First-principles data

- bixbyite In2O3 (Ia-3), Se substituting for O (Se_O), spin magnetic moments of 0 and 1 μB in charge states +4 and +3, respectively: HSE (remark: it has rearranged away from the named sites; one charge is never the lowest (negative U); such values missed their lab check) ΔE_rel at q = +4, initial geometry q = +3 2.03 eV, Huang–Rhys factor S for relaxation in charge state +4 from the geometry of charge state +3 59, effective phonon energy at charge +4, +4/+3 configuration coordinate 32 meV, effective phonon energy at charge +3, +4/+3 configuration coordinate 21 meV
- rutile TiO2 (P42/mnm), Os on Ti's site, net spin 3 μB at charge +1 and 2 μB at charge 0: HSE (remark: depends on the cell's size; such values missed their lab check) ΔE_rel at q = +1, initial geometry q = 0 0.94 eV, Huang–Rhys factor S for relaxation in charge state +1 from the geometry of charge state 0 24, effective phonon energy at charge +1, +1/0 configuration coordinate 33 meV, ΔE_rel at q = 0, initial geometry q = +1 0.86 eV, Huang–Rhys factor S for relaxation in charge state 0 from the geometry of charge state +1 22, effective phonon energy at charge 0, +1/0 configuration coordinate 31 meV